Calculated properties

clean Mo(110), surface Mo atom (bonded to H and 10 Mo, and to C of the adsorbate; level with the adsorbate-free surface's top heavy atom) beside intact adsorbed MeCHO, adsorption density 0.89 nm⁻²
functional: RPBE ΔSCF on r²SCAN+rVV10 geometries
core-level Mo 3d5/2 binding energy (from the Fermi level, calibrated to one measured line): 227.72 eV
core-level Mo 3d5/2 binding-energy shift (relative to the substrate's own line): -0.18 eV